Simulation summary

Formula  Method  Remark  Surface reaction energy ΔE, each adsorbate in its own cell [eV]
surface reaction CH3C(O)NCH2_ads → CH3C(O)NCH_ads + H_ads on single-crystal Ru(10-15)  r2SCAN+rVV10//rev-vdW-DF2  not checked against measurements  -0.03
surface reaction cyclo[CH2CH2CH2CH2CH2CH](ads) → cyclo[CH2CH2CH2CH2CHCH](ads) + H(ads) on Mo(111)  rev-vdW-DF2  not checked against measurements  -0.42